Simulation summary

crystal; symmetry; case; functional; remark; ¹⁷O Fermi contact term [MHz]; ¹⁷O anisotropic HFCC A_aniso (A∥ = A_iso + 2A_aniso) [MHz]; ¹⁷O quadrupolar coupling constant CQ [MHz]; Voronoi spin population of the atom [electrons]
monoclinic hafnium(IV) oxide; -; substitutional Te impurity at the O site, charge -1, spin 1/2, on the O site with 3 Hf at a mean 2.08 Å, about C1 symmetry, nucleus: O with 3 Hf at 2.05 to 2.24 Å, 2.24 Å from the atom with the most spin; PBEsol on HSE06 geometries; -; -1.46; -1.63; 1.58; 0.042
corundum (aluminum(III) oxide); -; substitutional Mg impurity at the Al site paired with interstitial Cu, charge -1, spin 1/2, about C3 symmetry, nucleus: O with 3 Al at 1.79 to 1.85 Å and 1 Mg at 2.20 Å, 1.79 Å from the atom with the most spin, mean of 3 alike; DD-PBE0 on HSE06 geometries; this charge is never the stable one; -29.9; -2.81; 2.85; 0.018
monoclinic ZrO2; P21/c; Sr on Zr's site next to a vacancy of O, charge -1, spin 1/2, on the O site with 3 Zr at a mean 2.09 Å, about C1 symmetry, nucleus: O with 4 Zr at 2.17 to 2.33 Å, 2.18 Å from the atom with the most spin; PBEsol on HSE06 geometries; -; -8.91; -4.12; 0.63; 0.075